Computed values

SrTiO3 [Amm2]; DFT-HSE06; theoretical energy band gap 3.41 eV; vs measured: SrTiO3 (cubic perovskite, Pm-3m): band gap = 3.25 eV
NbW2MoS8 [P3m1], -2.4% uniaxial strain along [1-100]; DFT-HSE06; theoretical energy band gap 0.00 eV
Al3HfRh8 [P3m1]; DFT-r2SCAN; heat of formation -0.33 eV per atom
PtS2F2 [C2/m], at 4.5 GPa; N12-SX; theoretical energy band gap 0.00 eV